{"formula": "Ba6Bi2AsN", "sg": "P21/c", "xc": "r2SCAN+rVV10", "conduction-band density-of-states effective mass [m₀]": 0.29, "effective density of states at the conduction band edge at 300 K [cm^-3]": 3.8e+18, "energy separation to the next conduction band [eV]": 0.03, "hole eff. mass [m₀]": 0.98, "valence band DOS mass [m₀]": 1.6, "N_v at 300 K [cm^-3]": 5.1e+19}